Simulation summary

r2SCAN meta-GGA run on Be2TeSe [P-4m2, no. 115], 600 K finished: frequency at 50% cumulative lattice thermal conductivity for 100 nm grains = 101 cm⁻¹, frequency at 90% cumulative lattice thermal conductivity for 100 nm grains = 158 cm⁻¹